{"compound": "one H substituting for O in amorphous In-Ga-Sn oxide (In:Ga:Sn = 4:1:1)", "system": "total charge -1, r(H–Ga) = 1.56 Å, r(H–In) = 2.11 Å, r(H···O) = 2.53 Å to the nearest O", "method": "DFT-r2SCAN", "remark": "a learned potential made the glass; this method's wavenumbers just missed their lab check", "highest harmonic wavenumber of H [cm-1]": 1937, "Bader charge of H [e]": -0.47}